compound & space group & system & functional & result & experimental value \\
\hline
HfZr$_6$In & P$\bar{6}$m2 & - & PET-OMat-S (machine-learned potential) & enthalpy of formation -0.09 eV atom⁻¹ & - \\
Ga4PN2Sb & I-4 & - & PBEsol & hole effective mass (harmonic mean over directions) 0.368 m0 & - \\
RhSbS & P2$_1$3 & - & PBEsol & enthalpy of formation -0.65 eV atom⁻¹ & - \\
Co2C & Pnnm & - & HSEsol & density of states within about 0.4 eV of the Fermi energy 0.496 states/eV per atom & - \\
MoAs$_2$ & P6$_3$/mmc & - & HSE06 & calculated electronic band gap 0.00 eV & MoAs2 (C2/m): band gap 0 eV (a metal, no gap) \\
HfTiAg2 & P21/m & 4 + 4 superlattice & r²SCAN & crystal density 10.16 g cm⁻³; mean NN distance 2.824 Å; a-axis length 6.506 Å; unit-cell edge length b 3.332 Å; unit-cell edge length c 13.33 Å; angle β between the conventional lattice vectors a and c 90.04 ° & - \\
FeMoCoPt & P4/nmm & 1 + 1 superlattice & PBEsol+DMFT & largest paramagnetic-state d-shell local moment at long times 2.351 μ_B; maximum short-time (τ = 0) d-shell moment 2.676 μ_B & - \\
InSb$_2$Se & - & 2D sheet, two layers, parallel, Sb over Sb & r²SCAN+D3(BJ) & density of states within about 0.2 eV of the Fermi energy 0.356 states/eV per atom; interlayer binding energy of the bilayer 0.504 J m-2 & - \\
NiPtAl4 & P4/mmm & 1 + 1 superlattice & LDA & V/N 15.6 A^3/atom & - \\
CoCu$_2$ & Cmcm & - & MACE-MPA-0 (machine-learned potential) & G$_{Hill}$ 53.53 GPa; aggregate Young's modulus Y (VRH) 143.0 GPa; maximum zone-centre vibrational frequency of the computational cell 239.8 cm⁻¹; Voigt-Reuss-Hill Poisson ratio ν$_{VRH}$ 0.335; polycrystalline P-wave velocity 4.944 km/s; polycrystalline shear wave velocity 2.461 km/s & - \\
Sr$_2$CeZrN$_4$ & P2/m & 1 + 1 superlattice & HSE06 & hole effective mass (harmonic mean over directions) 0.500 m0 & - \\
YGe2 & P6/mmm & - & PET-OMAD-S (machine-learned potential) & V/N 20.9 A^3/atom & - \\